We ran DFT (PBE) on CeCu3Al6 in P-6m2 and found that its density is 4.87 g/cm³, its energy above competing phases is 55 meV/atom, its cohesive energy is 3.83 eV/atom and its states at Fermi level is 0.83 per eV per atom.

We ran DFT (r2SCAN) on ZnF2 (zinc fluoride) in I-42d, No. 122 and found that its density is 2.44 g/cm³ and its cohesive energy is 3.47 eV/atom. In the lab, ZnF2 (P42/mnm) shows a cohesive energy of 3.63 eV per atom (heats of formation). In the lab, ZnF2 (tetragonal, P42/mnm) shows a density of 4.9 g/cm³.